DFT results

[r2SCAN+rVV10] Cu adatom on a free-standing 1T-ZrS2 monolayer containing a single top-layer S vacancy, adsorbed from below (remark: the spin state depends on the k-mesh): Hirshfeld moment of Cu = 0.01 μB, net spin moment = 1 μB